Ca2Pt4Si3Sb (space group P-4m2) / DFT (r2SCAN) / number of electrons in occupied 5d states per Pt atom: 9.1 / E_F-referenced center of mass of the occupied Pt 5d partial DOS: -4.21 eV / number of electrons in occupied 3p states per Si atom: 3.0 / E_F-referenced center of mass of the occupied Si 3p partial DOS: -4.12 eV / number of electrons in occupied 5s states per Sb atom: 1.6 / E_F-referenced center of mass of the occupied Sb 5s partial DOS: -10.42 eV